Calculated properties

* GaPd4SnZn2 (space group P4/mmm): r2SCAN density of states within about 0.4 eV of the Fermi level 0.358 states/eV per atom
* NaMoO2 (space group P-1), V substituting for Mo (site 2 of 2), 1 in 8: optPBE-vdW density of states within about 0.4 eV of the Fermi level 0.205 states/eV per atom
* CaYIr2Ga (space group C2): r2SCAN+SOC density of states within about 0.4 eV of the Fermi level 0.490 states/eV per atom
* A15 Nb3Pt (space group Pm-3n), Ni_Pt defect, 25% Ni: PBEsol (remark: doubtful: the average over energy may be far from the value at the Fermi level itself, and can even change the other way) density of states within about 0.4 eV of the Fermi level 1.070 states/eV per atom
* Fe3Pd13 (space group Amm2), Pt_Pd defect (site 3 of 7), 1 in 26: r2SCAN+rVV10 density of states within about 0.4 eV of the Fermi level 0.736 states/eV per atom, spin polarisation near the Fermi level -45.25 %, net spin moment of the cell 28.76 μB, largest spin moment on one atom 3.582 μB
* CoIrLa6Pt2 (space group R3), Ca_La defect (site 2 of 2), 1 in 24: vdW-DF2 density of states within about 0.4 eV of the Fermi level 0.796 states/eV per atom
* NiRu6Ta5 (space group Immm): PBEsol density of states within about 0.4 eV of the Fermi level 0.682 states/eV per atom
* Ca4GaSb (space group P4/mmm), neutral V_Ca defect, 24-atom cell: LDA density of states within about 0.4 eV of the Fermi level 0.591 states/eV per atom
* tetragonal Pt2Si, Ga_Pt defect, 12.5% Ga: PBEsol density of states within about 0.4 eV of the Fermi level 0.374 states/eV per atom
* Ge2Nb2Si4Ta (space group P1): r2SCAN+SOC density of states within about 0.4 eV of the Fermi level 0.295 states/eV per atom, energy of mixing from TaNb2Ge6 and TaNb2Si6 in the C222 structure 20.37 meV/atom
* Al3Cu3NbTa (space group P4mm), Li_Cu defect (next to 2 Al, 6 Cu, 2 Nb and 2 Ta), 1 in 12: WC density of states within about 0.4 eV of the Fermi level 0.567 states/eV per atom
* FeIr3 (space group P4/mmm), Pb_Ir defect (site 2 of 2), 1 in 24: r2SCAN density of states within about 0.4 eV of the Fermi level 0.890 states/eV per atom, spin polarisation near the Fermi level -1.79 %, largest spin moment on one atom 3.283 μB
* As3P2SbSc3Y3 (space group Cm): HSE06 density of states within about 0.4 eV of the Fermi level 0.086 states/eV per atom, energy of mixing from Sc6P2As3Sb and Y6P2As3Sb in the C2/m structure 28.20 meV/atom
* NbV6 (space group R-3): LDA density of states within about 0.4 eV of the Fermi level 1.566 states/eV per atom
* Nb2WReSe8 (space group Pmm2), neutral rhenium-on-selenium antisite (site 4 of 4), periodic cell with 24 atoms: rVV10 density of states within about 0.4 eV of the Fermi level 0.379 states/eV per atom, net spin moment of the cell 0.000 μB, largest spin moment on one atom 0.000 μB
* Al8NiSc2 (space group P4/mmm), neutral Ni_Al defect (site 3 of 3), 44-atom cell: PBEsol density of states within about 0.4 eV of the Fermi level 0.331 states/eV per atom
* ZrTi2N3 (space group P-3m1), neutral H interstitial, 48-atom cell: GAM density of states within about 0.4 eV of the Fermi level 0.405 states/eV per atom
* AsB2Ir5Mg2 (space group P4/mbm), Ga_B defect, 1 in 12: rev-vdW-DF2 density of states within about 0.4 eV of the Fermi level 0.311 states/eV per atom
* Ca2Mg3La (space group P4/mmm), neutral Ca vacancy, 72-atom cell: PBEsol density of states within about 0.4 eV of the Fermi level 0.961 states/eV per atom
* Ca3AlO (space group Pm-3m), Zn substituting for Ca, 1 in 24: PBEsol density of states within about 0.4 eV of the Fermi level 0.531 states/eV per atom
* Al6Co5Ru (space group C2/m), Ir_Co defect (site 1 of 3), 1 in 15: PBEsol density of states within about 0.4 eV of the Fermi level 0.349 states/eV per atom
* Ca3LaAl8 (space group R3m): r2SCAN+SOC density of states within about 0.4 eV of the Fermi level 0.485 states/eV per atom
* Sr3Cu4As4 (space group P-3m1), neutral Cu vacancy (3-fold site), 33-atom cell: PBEsol density of states within about 0.4 eV of the Fermi level 0.418 states/eV per atom
* HfN4SrZr2 (space group R3m), Ti_Zr defect (site 2 of 2), 1 in 8: r2SCAN density of states within about 0.4 eV of the Fermi level 0.247 states/eV per atom